Calculated properties

formula & case & functional & remark & result \\
\hline
Si(001)-2×1 with all other surface sites capped by H & band of the Si-H stretch of SiH2 bonded to C and Ge (2 modes per cell) at the reacting site after the step SiH3CH3(g) → SiH2CH3* + H* (at the two atoms of one dimer (bare Ge and bare Ge)), 2.4 nm² supercell & r2SCAN+rVV10 & the product may have lower forms & mean length of the bonds involved in the stretch 1.488 Å; Cartesian interatomic force constant along the bond 16.3 eV/Å² \\
β-Si$_{3}$N$_{4}$(0001) with surface densities of 6.0 nm⁻² for NH$_{2}$ and 6.0 nm⁻² for NH & band of the antisymmetric Si-N stretch of NH bonded to two Si (one mode per cell) at the reacting site after the step N-H* + SiMe3Cl → N-SiMe3* + HCl, 1.5 nm² supercell & DFT-PBEsol & the product may have lower forms & mean length of the bonds involved in the stretch 1.728 Å \\
a-SiO$_{2}$ with 4.1 surface OH sites per nm² & band of the Si-O stretch of OH bonded to Si (mixed with the motion of the slab's own bonds; the higher in wavenumber of 2 such; one mode per cell) at the reacting site before the step O-H* + SiCl4 → O-SiCl3* + HCl, 1.5 nm² supercell & DFT-PBEsol & one small patch, and a learned potential made the glass & mean length of the bonds involved in the stretch 1.629 Å \\
hydroxylated monoclinic HfO$_{2}$($\bar{1}$11) with terminal and bridging OH densities of 2.3 and 2.3 nm⁻² respectively & band of the antisymmetric Hf-O stretch of O bonded to four Hf (mixed with the skeletal bend at Hf bonded to two Cl and three O; skeletal bend at Hf bonded to six O; one mode per cell) at the reacting site before the step (O)2HfCl2* + H2O → (O)2HfCl(OH)* + HCl (earlier: HfCl4 binds at O-H and loses Cl as HCl, then the grafted group loses Cl as HCl to another O-H), 1.3 nm² supercell & rev-vdW-DF2 & - & mean length of the bonds involved in the stretch 2.105 Å \\
hydroxylated α-Al2O3(0001), with 15.3 bridging OH per nm² & band of the Al-O stretch of OH bonded to two Al and Hf (mixed with the motion of the slab's own bonds; Hf-O stretch of OH bonded to Hf; one mode per cell) at the reacting site after the step O-HfCl3* + H2O → O-HfCl2(OH)* + HCl (earlier: HfCl4 binds at O-H and loses Cl as HCl), 1.4 nm² cell & rev-vdW-DF2 & the product may have lower forms & mean length of the bonds involved in the stretch 1.865 Å \\
AlN(0001) with three NH$_{2}$ and one NH$_{3}$ per four surface Al atoms (one adsorbate on each) & band of the N-H stretch of hydrogen-bonded NH3 bonded to Al (the lower in wavenumber of 2 such; 3 modes per cell), 1.0 nm² supercell & r2SCAN+rVV10 & the slab has an unscreened polarization field & mean length of the bonds involved in the stretch 1.045 Å; Cartesian interatomic force constant along the bond 30.1 eV/Å²; hydrogen-bonding distance r(H···N) 1.89 Å \\